First-principles data

Crystal, Space group, Case, Theory, Remark, Workfunction [eV]
Cr₃C₂ (chrome carbide), Cmcm, "(110) surface plane, 5.3 Å thick", DFT-HSE06, -, 4.17
NbNi₃, -, "film, in (0001) orientation,, ≈13 Å thick, Nb → Ta substitution at the outermost Nb sites", DFT-r2SCAN, -, 5.03
PbTe₂ (001) surface, Pa3̄, 3.8 Å thick, DFT-PBEsol, -, 4.10
Mg₃Ir₂PdIn₃, -, "film, in (101̄0) orientation,, ≈13-Å-thick layer with the outermost In substituted by Hg, indices in the ordered crystal's lattice basis", SOGGA, -, 4.18
Ti₆WIr₅ (010) surface, Cmmm, 12.9 Å thick, r2SCAN+D3(BJ)-ATM+SOC, -, 4.54
LaZnAsN (112̄0) surface, R3m, 4.0 Å thick, DFT-HSE06, -, 4.15
Rh7Pt2, P-31m, "(0001) surface, 13.2 Å film", DFT-r2SCAN, -, 5.21
MgZrSb (100) surface, P4/nmm, 10.8 Å thick, DFT (LDA), -, 4.08
LaIrIn₂ (001) surface, Cmcm, 8.1 Å thick, DFT-HSE06, -, 3.74
TaIrSi (110) surface, Pnma, 9.7 Å thick, DFT (LDA), -, 4.74
La₄Sc, -, "film, in (110) orientation,, slab thickness ca. 8 Å, Miller indices {100} in the underlying cubic lattice, Lu substitution at the outermost La positions", vdW-DF-cx, -, 2.21
Zr₃CAs (110) surface, Cmcm, 13.3 Å thick, DFT-PBEsol, -, 3.45
Cu3Au-type VPt₃ (311) surface, -, 5.8 Å thick, DFT-HSE06, doubtful, 4.83
GeS, -, "N substituting for S in a sheet, 11.1% N", DFT-PBEsol, "doubtful: a missing or small moment may come from starting with too little spin, or none", 5.87
Pt7Ag2, P-31m, "(0001) surface, 20.7 Å film", DFT-HSE06, -, 5.72
HfCoSi (100) surface, I4/mmm, 5.5 Å thick, DFT-HSE06, -, 4.21
CaPdZnGa, R3m, "(11-20) surface, 4.3 Å film", mBEEF, -, 3.93
MoCo2Al, P4/mmm, "(110) surface, 7.6 Å film", HISS, -, 4.54
Ti₂GaN, -, "film, in (112̄0) orientation,, ≈9-Å-thick layer with the outermost Ti substituted by Zr, indices in the ordered crystal's lattice basis", DFT-r2SCAN, doubtful, 3.23
Mg₂AuAg (110) surface, Fm3̄m, 9.2 Å thick, r2SCAN+SOC, doubtful, 4.05
Ag₂HfCl₆, -, "neutral V_Ag defect in a sheet, supercell of 36 atoms", DFT-r2SCAN, -, 7.26
RbKSc₂As₂O (100) surface, I4mm, 6.5 Å thick, DFT-r2SCAN, -, 2.97
Au₂Zn₃ (100) surface, Fdd2, 9.2 Å thick, DFT-HSE06, -, 4.67
Zr₂TaSi₂ (100) surface, P4/mbm, 17.1 Å thick, DFT-HSE06, -, 3.69